Q: What does PET-MAD-S 1.6 (machine-learned potential) give for lithium hexafluoroplumbate(IV) (R3)?
A: The lowest zone-center optical phonon frequency (negative if imaginary) is 128.8 cm-1.

Task: estimate the rVV10 result for silver(II) hexafluoroantimonate (P-1).
Answer: electronic density of states near the Fermi level (within about 0.4 eV) 0.263 states/eV per atom, G_VRH 8.54 GPa, Young's modulus (Voigt–Reuss–Hill average) 22.47 GPa and VRH Poisson's ratio 0.315

Task: estimate the evGW@r²SCAN result for ordered GaI0.5Br0.5 (C2/m) (remark: doubtful).
Answer: computed band gap Eg 1.2 eV

Task: estimate the mTASK result for Mg3WN4 (C2/m) (+1% (001) biaxial strain).
Answer: hole eff. mass (directional harmonic avg.) 0.855 m₀

Task: estimate the rVV10 result for Mg4S2I3Br (Cm).
Answer: hole eff. mass (directional harmonic avg.) 0.543 m₀, G_VRH 14.70 GPa, Young's modulus (Voigt–Reuss–Hill average) 37.67 GPa and VRH Poisson's ratio 0.281

Q: What does r2SCAN give for Ti2Cu3 (I4/mmm) ((001)-plane biaxial strain: +1%, cell clamped out of plane)?
A: The net magnetic moment μ is 0.3 μB/atom.

Task: estimate the PET-OMat-S (machine-learned potential) result for Ti4CrC2N3 (R3m).
Answer: G_VRH 164.8 GPa, Young's modulus (Voigt–Reuss–Hill average) 404.1 GPa, c11 474.4 GPa, c12 145.4 GPa, c13 134.8 GPa and c33 432.4 GPa

Task: estimate the MS0 result for Sc5FePd4 (P4/mmm).
Answer: electronic density of states near the Fermi level (within about 0.2 eV) 0.501 states/eV per atom

Q: What does PBEsol give for SrMnP (P4/nmm) (under an applied pressure of 4.5 GPa)?
A: The c13 is 42.38 GPa, the c33 is 57.28 GPa, the c44 is 30.51 GPa, the maximum local spin moment is 1.518 μ_B, the VRH Poisson's ratio is 0.257 and the aggregate compressional wave velocity VP is 4.813 km s⁻¹.

Task: estimate the PBEsol result for trilithium vanadate (P2/c) (in the Li3NbO4 lattice).
Answer: hole eff. mass (directional harmonic avg.) 1.555 m₀

Q: What does r²SCAN+rVV10 give for K2HfBr5I (I4mm)?
A: The formation energy from the elements is -1.9 eV atom⁻¹.

Task: estimate the r2SCAN result for Be2Zn2STe3 (Pmm2) (under an applied pressure of 2 GPa).
Answer: onset of the high-absorption region (α ≥ 10/μm) 3.365 eV, spectral reflectance at 589 nm 23.70 %, index of refraction n for 589 nm light 2.897, imaginary part of the refractive index at 589 nm 0.009, index of refraction n for 193 nm light 2.144 and imaginary part of the refractive index at 193 nm 2.629

Task: estimate the PBEsol result for niobium monoselenide (Cmcm).
Answer: ΘD (elastic) 409.5 K

Task: estimate the r2SCAN result for NbMo (C2/m).
Answer: bulk modulus 221 GPa

Task: estimate the HSE06 result for Li2CaPbCl6 (R3) (ε_[0001] = -1.5%, uniaxial).
Answer: lattice constant a 6.839 Å, cell length c 18.05 Å, D_calc 3.228 g/cm³, mean nearest-neighbour (NN) spacing 2.560 Å, d_min(Cl–first shell) 2.458 Å and longest Cl–X distance (X = first-shell neighbor) 2.903 Å

Task: estimate the PBEsol result for YNiGe (P6_3/mmc).
Answer: formation energy from the elements -0.8 eV atom⁻¹